Calculated properties

Sr4Pd5Zn3 [P-6m2], compare: mixture | RPBE | V_RPBE: 25.58 Å^3/atom | ΔEf (RPBE): -0.558 eV atom⁻¹
ordered MgTe0.25Se0.75 [R-3m], (01-15) slab | r²SCAN+rVV10 | surface energy: 0.5 J m⁻²